At the HSE level, tetragonal Mn5Mo2 [I4/mmm] shows a calculated band gap of 0.00 eV.
At the CAM-B3LYP level, rhombohedral CaAl2As2 [R-3m] shows a calculated band gap of 3.42 eV.
At the r²SCAN level, tetragonal Ba2CaOsO6 [I4/m] (remark: not the ground state) shows a calculated band gap of 0.00 eV.
At the LAK level, tetragonal Zr8In4Al3Ga [I4/mmm] shows a calculated band gap of 0.00 eV.